Simulation summary

sapphire (Al<sub>2</sub>O<sub>3</sub>), technetium-for-aluminum substitution, charge -1, spin 1/2, about C3 symmetry, nucleus: O with 4 Al at 1.83 to 2.01 Å, 4.4 Å from the atom with the most spin, mean of 3 alike | r2SCAN on HSE06 geometries (remark: in a test radical the isotropic part was over 25% off the all-electron value) | isotropic ¹⁷O hyperfine coupling a -1.83 MHz | axial ¹⁷O hyperfine coupling b (A∥ = a + 2b) -0.32 MHz
polar orthorhombic HfO<sub>2</sub> (space group Pca2<sub>1</sub>), aluminum–fluorine defect pair (Al<sub>Hf</sub>–F<sub>O</sub>), charge +1, spin 1/2, on the O site with 3 Hf at a mean 2.10 Å, about C1 symmetry, nucleus: O with 1 Al at 1.89 Å and 2 Hf at 2.30 to 2.55 Å, with the most spin | HSE06 (remark: a lower, rearranged state exists; the electron may be partly the host's own) | isotropic ¹⁷O hyperfine coupling a -52.4 MHz | axial ¹⁷O hyperfine coupling b (A∥ = a + 2b) -106 MHz | quadrupole coupling eQVzz/h of ¹⁷O -10.7 MHz | field-gradient asymmetry η 0.42 | net spin on the atom (in its Voronoi cell) 0.678 electrons | net s spin on the atom (in its PAW sphere) 0.011 electrons
monoclinic ZrO<sub>2</sub> (space group P2<sub>1</sub>/c), technetium-for-zirconium substitution, charge +1, spin 1, about C1 symmetry, nucleus: O with 1 Tc at 1.92 Å and 2 Zr at 2.16 to 2.23 Å, 1.92 Å from the atom with the most spin | HSE06 | isotropic ¹⁷O hyperfine coupling a -4.84 MHz | axial ¹⁷O hyperfine coupling b (A∥ = a + 2b) -5.38 MHz | quadrupole coupling eQVzz/h of ¹⁷O -4.23 MHz | field-gradient asymmetry η 0.51 | net spin on the atom (in its Voronoi cell) 0.081 electrons | net s spin on the atom (in its PAW sphere) 0.001 electrons
bixbyite Y<sub>2</sub>O<sub>3</sub>, aluminum-for-yttrium substitution, charge -1, spin 1/2, on the Y site with 6 O at a mean 2.28 Å, about C1 symmetry, nucleus: O with 1 Al at 1.85 Å and 3 Y at 2.42 to 2.47 Å, 2.47 Å from the atom with the most spin | PBEsol on HSE06 geometries | isotropic ¹⁷O hyperfine coupling a -20.5 MHz | axial ¹⁷O hyperfine coupling b (A∥ = a + 2b) -1.62 MHz | quadrupole coupling eQVzz/h of ¹⁷O -2.25 MHz | net spin on the atom (in its Voronoi cell) 0.037 electrons
β-Ga<sub>2</sub>O<sub>3</sub> (space group C2/m), lithium–vacancy defect pair (Li<sub>Ga</sub>–V<sub>O</sub>), charge -1, spin 1/2, on the O site with 3 Ga at a mean 1.91 Å and the Ga site with 6 O at a mean 2.00 Å, about C1 symmetry, nucleus: O with 4 Ga at 1.90 to 2.06 Å, 1.9 Å from the atom with the most spin | HSE06 (remark: this charge is never the stable one) | isotropic ¹⁷O hyperfine coupling a -40.1 MHz | axial ¹⁷O hyperfine coupling b (A∥ = a + 2b) -8.09 MHz | quadrupole coupling eQVzz/h of ¹⁷O -2.17 MHz | field-gradient asymmetry η 0.02 | net spin on the atom (in its Voronoi cell) 0.049 electrons | net s spin on the atom (in its PAW sphere) 0.005 electrons
alpha-quartz SiO<sub>2</sub> (space group P3<sub>2</sub>21), osmium-for-silicon substitution, charge -1, spin 3/2, about C2 symmetry, nucleus: O with 2 Si at 1.60 to 1.62 Å, 4.36 Å from the atom with the most spin, mean of 2 alike | DD-PBE0 on HSE06 geometries | isotropic ¹⁷O hyperfine coupling a -0.32 MHz | axial ¹⁷O hyperfine coupling b (A∥ = a + 2b) -0.14 MHz | quadrupole coupling eQVzz/h of ¹⁷O -5.08 MHz | net spin on the atom (in its Voronoi cell) 0.001 electrons
MgO (space group Fm-3m), Hf on Mg's site, charge 0, spin 1, about C2h symmetry, nucleus: O with 6 Mg at 2.10 to 2.11 Å, 3.64 Å from the atom with the most spin, mean of 4 alike | DD-PBE0 on HSE06 geometries | isotropic ¹⁷O hyperfine coupling a -4.60 MHz | axial ¹⁷O hyperfine coupling b (A∥ = a + 2b) -0.41 MHz | quadrupole coupling eQVzz/h of ¹⁷O 0.18 MHz | net spin on the atom (in its Voronoi cell) 0.008 electrons
HfZrO4 (space group Pc), La on Hf's site next to Ta on Hf's site, polar orthorhombic phase, Hf and Zr in alternate (001) planes, charge +1, spin 1/2, about C1 symmetry, nucleus: O with 1 O at 2.08 Å, 2 Hf at 2.21 to 2.25 Å and 2 Zr at 2.22 to 2.33 Å, 2.08 Å from the atom with the most spin | HSE06 (remark: a lower, rearranged state exists) | isotropic ¹⁷O hyperfine coupling a -70.5 MHz | axial ¹⁷O hyperfine coupling b (A∥ = a + 2b) -66.1 MHz | quadrupole coupling eQVzz/h of ¹⁷O -6.34 MHz | field-gradient asymmetry η 0.26 | net spin on the atom (in its Voronoi cell) 0.403 electrons | net s spin on the atom (in its PAW sphere) 0.011 electrons
zircon-type ZrSiO<sub>4</sub>, zirconium vacancy, charge -1, spin 1/2, about C1 symmetry, nucleus: O with 1 Si at 1.70 Å and 1 Zr at 2.38 Å, with the most spin | DD-PBE0 on HSE06 geometries (remark: this charge is never the stable one; the state is in doubt) | isotropic ¹⁷O hyperfine coupling a -41.0 MHz | axial ¹⁷O hyperfine coupling b (A∥ = a + 2b) -131 MHz | quadrupole coupling eQVzz/h of ¹⁷O -14.9 MHz | net spin on the atom (in its Voronoi cell) 0.892 electrons
alpha-quartz GeO2 (space group P3121), F on O's site next to interstitial H, charge +1, spin 1/2, about C1 symmetry, nucleus: O with 2 Ge at 1.77 to 1.78 Å, 2.42 Å from the atom with the most spin | PBEsol on HSE06 geometries (remark: this charge is never the stable one) | isotropic ¹⁷O hyperfine coupling a -155 MHz | axial ¹⁷O hyperfine coupling b (A∥ = a + 2b) -12.9 MHz | net spin on the atom (in its Voronoi cell) 0.111 electrons